Q: What does HSE06 give for Ba3Lu2O7 (No. 139)?
A: The average volume per atom is 16.9 Å³ per atom.

Task: estimate the r²SCAN result for LaO8V2Y (No. 82) (-1% equibiaxial strain in (100)) (remark: without LO-TO splitting).
Answer: ω_max(Γ) 853 cm^-1